Bi₂SnTe₄ in No. 166
functional: r²SCAN+rVV10
net magnetic moment μ: 0.00 Bohr magnetons per atom